Simulation summary

CuSbSe (100) (Pmn2_1), film thickness 9.6 Å
functional: PET-MAD-S 1.6 (machine-learned potential)
surface energy: 0.42 J/m2

InCrO3 (Pnma), (001) surface, 5.2 Å film
functional: HSE06 hybrid DFT
remark: not the ground state
surface energy: 1.57 J/m2

InCu2Mg (110) (Fm-3m), film thickness 4.4 Å
functional: r2SCAN+SOC
remark: doubtful: it includes the strain energy of another functional's geometry
surface energy: 0.89 J/m2

La6CO5 (010) (C2/m), film thickness 5.5 Å
functional: GGA-PBEsol
surface energy: 1.27 J/m2

CuSr2 (110) (I4/mmm), film thickness 8.0 Å
functional: r2SCAN+D3(BJ)
surface energy: 0.57 J/m2

CoTa (010) (Cmcm), film thickness 8.3 Å
functional: AM05
remark: doubtful: it includes the strain energy of another functional's geometry
surface energy: 3.19 J/m2

SnInCu2 (100) (Pmmn), film thickness 8.1 Å
functional: HSE06 hybrid DFT
remark: doubtful: it includes the strain energy of another functional's geometry
surface energy: 0.87 J/m2

Zn4AgAu2 (10-11) (R-3m), film thickness 11.1 Å
functional: HSE06 hybrid DFT
remark: doubtful: it includes the strain energy of another functional's geometry
surface energy: 1.02 J/m2

La3PSe2 (010) (C2/m), film thickness 19.1 Å
functional: mBEEF
remark: doubtful: it includes the strain energy of another functional's geometry
surface energy: 1.14 J/m2

Ni2Pt2CoMn (001) (P2/m), film thickness 19.0 Å
functional: r2SCAN meta-GGA
surface energy: 1.36 J/m2

Al2Pt3La (110) (Cmcm), film thickness 6.3 Å
functional: HSE06 hybrid DFT
remark: doubtful: it includes the strain energy of another functional's geometry
surface energy: 1.52 J/m2

Mo4W5Ta (110) (P4/mmm), film thickness 6.7 Å
functional: r2SCAN meta-GGA
surface energy: 3.38 J/m2

CuAg2Mg (100) (I-4m2), film thickness 9.8 Å
functional: EAM (force field)
surface energy: 0.85 J/m2

Ti6ZrGe4 (0001) (R-3m), film thickness 14.0 Å
functional: r2SCAN+SOC
remark: doubtful: it includes the strain energy of another functional's geometry
surface energy: 1.83 J/m2

Sn2Te5 (C2/m), (010) surface, 6.4 Å film
functional: PET-MAD-S 1.6 (machine-learned potential)
surface energy: 0.30 J/m2

Ti6ZnAs2 (P-62m), (10-10) surface, 5.9 Å film
functional: SCAN+rVV10
remark: doubtful: it includes the strain energy of another functional's geometry
surface energy: 2.25 J/m2